crystal & space group & theory & result \\
\hline
AcAlSi2 & P-3m1 & DFT-r2SCAN & net spin moment 0.00 μ_B/atom \\
Ca2Pd2Zn & Immm & DFT-PBEsol & cell volume per atom 20.7 Å3/atom \\